* cubic Y2O3, (Hf_{Y} + H_{i}) complex, charge -1, spin 1/2, on the Y site with 6 O at a mean 2.28 Å, about C1 symmetry, nucleus: Y with 6 O at 2.27 to 2.36 Å, 3.81 Å from the atom with the most spin: HSE06 hybrid DFT (remark: hardly checked against measurements for such a metal; the orbital term is left out, and may be large; the isotropic part lacks core polarization) isotropic ⁸⁹Y hyperfine coupling a -30.9 MHz, axial ⁸⁹Y hyperfine coupling b (A∥ = a + 2b) -1.49 MHz
* monoclinic HfO2, (Sc_{Hf} + Y_{Hf}) complex, charge -1, spin 1/2, about C1 symmetry, nucleus: Y with 7 O at 2.18 to 2.37 Å, part of the defect, 3.63 Å from the atom with the most spin: DD-PBE0 on HSE06 geometries (remark: this charge is never the stable one; the isotropic part lacks core polarization) isotropic ⁸⁹Y hyperfine coupling a 0.59 MHz, axial ⁸⁹Y hyperfine coupling b (A∥ = a + 2b) 0.06 MHz
* wurtzite AlN [P63mc], Y on Al's site next to interstitial N, charge 0, spin 1/2, about Cs symmetry, nucleus: Y with 6 N at 2.16 to 2.86 Å, part of the defect, 2.28 Å from the atom with the most spin: r2SCAN on HSE06 geometries (remark: the isotropic part lacks core polarization) isotropic ⁸⁹Y hyperfine coupling a 7.16 MHz, axial ⁸⁹Y hyperfine coupling b (A∥ = a + 2b) -6.63 MHz